First-principles data

[PBEsol] Cd4HgSTe4 in #160: lowest optical phonon frequency at Γ (imaginary shown as negative) = 18.47 1/cm
[GFN1-xTB (tight binding)] Al4AsP3 in #160: atomic volume = 21.5 Å³ per atom
[HSE06] NiPd3Si8 in Pm-3m (remark: doubtful): electronic DOS in a window of about ±0.4 eV centered on the Fermi energy = 0.239 states/eV per atom
[rev-vdW-DF2] K2S3SeSiSr in #1: effective mass of electrons = 0.32 m_e